DFT results

At the PBE segregation energy in McLean's isotherm level, 0.14% Zr-doped Cu with 120 nm grains and Σ5(310) GBs shows an intragranular solute concentration of 0.044 at%.
At the PBE with saddles level, 0.1% Zr-doped Cu with 200 nm grains and Σ5(310) GBs shows an intragranular solute concentration of 0.043 at%, a segregation energy ΔE_seg of -1.63 eV and a log₁₀ of the time to failure in hours of 6.40.
At the PBE segregation energy in McLean's isotherm level, 0.22% Y-doped Cu with 60 nm grains and Σ5(310) GBs shows an intragranular solute concentration of 0.029 at%.
According to PBE segregation energy in McLean's isotherm, 0.18% Zr-doped Cu with 80 nm grains and Σ5(310) GBs has an intragranular solute concentration of 0.037 at%.
At the PBE with saddles level, copper alloyed with 0.2% niobium (Σ5(100) twist GBs, grain size d = 200 nm) shows an intragranular solute concentration of 0.164 at%, a segregation energy ΔE_seg of -0.620 eV and a log₁₀ of the time to failure in hours of 3.97.
According to PBE segregation energy in McLean's isotherm, 0.15% Y-doped Al with 200 nm grains and Σ5(310) GBs has an intragranular solute concentration of 0.086 at%.
At the PBE segregation energy in McLean's isotherm level, 0.088% Zr-doped Cu with 150 nm grains and Σ5(310) GBs shows an intragranular solute concentration of 0.011 at%.
According to PBE segregation energy in McLean's isotherm, Al with 0.3% Ca, 46 nm grains and Σ5(310) boundaries has an intragranular solute concentration of 0.022 at%.